Compound & Space group & System & Functional & Remark & Highest zone-center phonon frequency [cm⁻¹] \\
\hline
MgSn$_{2}$HgSe$_{4}$ & P2/m & - & PET-OMat-S (machine-learned potential) & without LO-TO splitting & 192 \\
Pd$_{8}$Cu$_{3}$ & C2/m & - & EAM (force field) & without LO-TO splitting & 218 \\
Ga$_{2}$BNP$_{2}$ & Cm & - & SevenNet-l3i5 (machine-learned potential) & without LO-TO splitting & 814 \\
K$_{2}$IrBr$_{5}$ & P4/mmm & - & MACE-MPA-0 (machine-learned potential) & without LO-TO splitting & 202 \\
SrZnC$_{2}$O$_{6}$ & R$\bar{3}$ & - & MACE-MPA-0 (machine-learned potential) & without LO-TO splitting & 1359 \\
hexagonal MgB$_{2}$ & - & - & DFT-LDA & without LO-TO splitting & 701 \\
TiScBr$_{6}$ & R$\bar{3}$ & - & GGA-PBEsol & without LO-TO splitting & 256 \\
Mg$_{3}$Cu$_{4}$Sn & I4/mmm & - & SOGGA & without LO-TO splitting & 304 \\
Sc$_{4}$CoCu$_{3}$ & P4/mmm & - & GGA-PBEsol & without LO-TO splitting & 278 \\
VNi & I4$_{1}$/amd & - & GGA-PBEsol & without LO-TO splitting & 278 \\
C$_{10}$H$_{2}$Cl$_{2}$O$_{2}$S$_{2}$ & P2$_{1}$/c & at p = 8 GPa & r2SCAN+D3(BJ) & without LO-TO splitting & 3321 \\
Ti$_{4}$GaC$_{2}$S & P$\bar{6}$m2 & - & HSE & without LO-TO splitting & 652 \\
Ti2Ni4InGa & P4/mmm & - & r²SCAN & without LO-TO splitting & 274 \\
YCuTe$_{2}$ & P$\bar{3}$m1 & - & AM05+U & without LO-TO splitting & 191 \\
Ti$_{4}$CrMoFe$_{2}$ & P4/mmm & - & GGA-PBEsol & without LO-TO splitting & 332 \\
Au3Ni4In2 & C2/m & - & SevenNet-l3i5 (machine-learned potential) & without LO-TO splitting & 206 \\
CaH$_{4}$O$_{2}$Br$_{2}$ & C2/m & - & MACE-MPA-0 (machine-learned potential) & without LO-TO splitting & 3453 \\
SmOBr & R$\bar{3}$m & - & SevenNet-l3i5 (machine-learned potential) & without LO-TO splitting & 474 \\
K$_{2}$TaNbO$_{6}$ & P4/mmm & - & r²SCAN & without LO-TO splitting & 827 \\
RbRhSe2 & R-3m & - & PET-OMat-S (machine-learned potential) & without LO-TO splitting & 224 \\
Fe3Pt2 & P63/mmc & - & GGA-PBEsol & without LO-TO splitting & 230 \\
BaPt$_{3}$Cu$_{2}$ & P6/mmm & - & PET-OMAD-S (machine-learned potential) & without LO-TO splitting & 246 \\
YMn2B2 & I4/mmm & - & MACE-MPA-0 (machine-learned potential) & without LO-TO splitting & 451 \\
PbBrCl & Cmmm & on the lattice of CaBrCl & r²SCAN & without LO-TO splitting & 289 \\
MnFePdNi & P2/m & - & GGA-PBEsol & not the ground state; without LO-TO splitting & 307 \\
AgLa$_{2}$O$_{3}$H & Immm & - & SevenNet-l3i5 (machine-learned potential) & without LO-TO splitting & 1139 \\
YRh$_{2}$B$_{2}$C & I4/mmm & at p = 20 GPa & HSE12 & without LO-TO splitting & 1423 \\
NaSrTiNbO$_{6}$ & F$\bar{4}$3m & - & MACE-MPA-0 (machine-learned potential) & without LO-TO splitting & 864 \\
Pd3In2 & P-3m1 & - & r²SCAN & without LO-TO splitting & 187 \\
Rb$_{4}$ZrTiBi$_{4}$ & I222 & - & GGA-PBEsol & without LO-TO splitting & 260 \\
UWN$_{4}$ & P4/mmm & +1.5% biaxial strain in (001), no Poisson relaxation & GGA-PBEsol & without LO-TO splitting & 706 \\
IrAgZnGa & F-43m & - & DFT-LDA & without LO-TO splitting & 200 \\